Calculated properties

Compound	Symmetry	System	Functional	Electronic density of states near the Fermi level (within about 0.2 eV) [states/eV per atom]	Elastic strain energy [meV/atom]	Uniaxial stress (+ tensile, − compressive) [GPa]
HfTiSi	P4/nmm	ε = +2.4% along [110], all other strain components zero	r²SCAN	0.782	7.265	5.685